Calculated properties

| Formula | Symmetry | Theory | Result | expt. |
|---|---|---|---|---|
| VCl₃ | No. 70 | r²SCAN+U+rVV10 | crystallographic density D_x 2.83 g/cm^3; E_compound − E_competing phases 5 meV/atom | VCl3 (R-3): density = 2.82 g/cm³ (293 K, pyknometry) |
| Sc2IrGe2 | C2/m | DFT (r2SCAN) | crystallographic density D_x 7.83 g/cm^3; E_compound − E_competing phases 25 meV/atom; cohesive energy (E_coh) 5.54 eV per atom; total density of states (TDOS) at E_F 0.41 per eV per atom | - |